DFT results

crystal  symmetry  case  functional  result
tugarinovite (molybdenum dioxide)  -  (011) surface plane  r2SCAN meta-GGA  specific surface energy 1.65 J/m²
BaMoS3  Pnma, no. 62  spin polarisation off  r2SCAN meta-GGA  atomic volume 23.4 Å^3/atom